First-principles data

Within PBEsol on HSE06 geometries, a substitutional sulfur impurity paired with a substitutional selenium impurity in elemental silicon (charge +1, spin 1/2, about C3v symmetry, nucleus: S with 3 Si at 2.29 Å, part of the defect, 2.29 Å from the atom with the most spin) (remark: probably depends on the cell's size; sensitive to the k-mesh) is found to have a ³³S nuclear quadrupole coupling constant of 27.8 MHz and a Voronoi spin population of the atom of 0.022 electrons.